DFT-r2SCAN gives Mn4Zn3GaGe4 (Amm2) an average distance from Zn to its 9 nearest neighbors of 2.672 Å.